DFT results

Compound & Space group & Functional & ħω_p (intraband, unscreened) [eV] & Lowest bare plasma energy over all polarisations [eV] & First (lowest) plasmon energy [eV] & Plasmonic figure of merit −ε′/ε″ at 633 nm & Opaque-surface solar absorptance α_sol [%] & T_lum (film thickness 10 nm) [%] \\
\hline
tetragonal Ni₆AlGe & P4/mmm, #123 & r2SCAN & 4.50 & 3.75 & 18.67 & 0.50 & 36 & 27 \\